Calculated properties

| formula | system | theory | remark | result |
|---|---|---|---|---|
| combined attack of H3PO4(aq) and H3O⁺(aq) that cleaves the Si–N bond in silicon nitride modeled as the cluster Si(NHSiH3)2(OH)-NHSiH3 | 3 additional explicit solvent waters, etchant standard state 1 mol/L, etchant pieces together from the start, second alternative route, associative | ωB97M-V/SMD//B3LYP-D4 | this method missed its lab check; ωB97M-V's Si-N barriers are far below those from measured etch rates | activation free energy at 25 °C (largest rise from the reactants or any earlier minimum) 51.5 kJ/mol |
| aqueous cleavage of the Ge-Ge bond of Ge(OGeH3)3-GeH3 (a cluster model of germanium under its native oxide) by HF | 3 additional explicit water molecules, 1 M etchant, associative mechanism | r2SCAN-D4/SMD//B3LYP-D4 | this method missed its lab check; ωB97M-V's barriers for Ge and SiGe are far above those from measured etch rates | activation free energy at 25 °C (largest rise from the reactants or any earlier minimum) 150.2 kJ/mol; log₁₀(k_TST/s⁻¹) per bond (25 °C, [etchant] = 1 M) -13.5 |
| F⁻-mediated hydrolysis of the Si–O linkage in the SiO2 model compound SiF3-OSiH3 under aqueous conditions | 3 extra explicit H2O, [etchant] = 1 M, associative alternative to the lowest pathway found | ωB97M-V/SMD//B3LYP-D4 | this method missed its lab check; rough, as a constrained structure stands in for a saddle | activation free energy at 25 °C (largest rise from the reactants or any earlier minimum) 43.9 kJ/mol |
| the aqueous cleavage of the Ge-Ge bond of Ge(GeH3)2(OH)-GeH3 (a cluster model of germanium) by HF with H3O⁺ | 3 further explicit waters, etchant at 1 mol/L, its parts already together, an alternative to the lowest path found, direct path with no adduct | r2SCAN-D4/SMD//B3LYP-D4 | this method missed its lab check; ωB97M-V's barriers for Ge and SiGe are far above those from measured etch rates | activation free energy at 25 °C (largest rise from the reactants or any earlier minimum) 151.8 kJ/mol |
| Ge–O bond cleavage by aqueous F⁻ in Ge(OH)3-OSiH3 (a cluster model of SiGe oxide) | A-type (associative) path, +1 explicit H2O, 1 M etchant | LC-ωPBE-D3(BJ)/SMD//B3LYP-D4 | this method missed its lab check; with so few waters the barrier may be far off | activation free energy at 25 °C (largest rise from the reactants or any earlier minimum) 61.2 kJ/mol; log₁₀(k_TST/s⁻¹) per bond (25 °C, [etchant] = 1 M) 2.1 |
| aqueous Si-H bond oxidation of an edge Si(OH)-H on a Si₁₀ cluster model of H-terminated Si(100), by H2O2 (with NH3) | stepwise oxidation by 1 molar preassociated etchant with 3 added explicit waters | ωB97M-V/C-PCM//B3LYP-D4 | this method missed its lab check; probably too high, as this functional overestimates saddles with a long O-O bond | activation free energy at 25 °C (largest rise from the reactants or any earlier minimum) 83.1 kJ/mol; common logarithm of the transition-state theory (TST) rate per bond per second with 1 molar pre-associated etchant at 25 °C -1.8 |
| cleavage of Si-O in Si(C6H5)(OH)2-OSiH3(aq) under acid hydrolysis by H3O⁺, cluster model of a low-k dielectric film or silane monolayer | plus 3 explicit H2O, etchant conc. 1 M, proceeding directly with no adduct on a path other than the lowest found | ωB97M-V/C-PCM//B3LYP-D4 | this method missed its lab check; probably too high, as the hydronium must stay beside the bond | activation free energy at 25 °C (largest rise from the reactants or any earlier minimum) 97.2 kJ/mol |
| Si–H oxidation in Si(SiH3)3–H (Si model cluster) by HO2⁻(aq) | etchant 1 mol dm⁻³, 1 additional explicit solvent water, stepwise oxidation | PBE0-D3(BJ)/SMD//B3LYP-D4 | this method missed its lab check; with so few waters the barrier may be far off | activation free energy at 25 °C (largest rise from the reactants or any earlier minimum) 68.4 kJ/mol; log₁₀(k_TST/s⁻¹) per bond (25 °C, [etchant] = 1 M) 0.8 |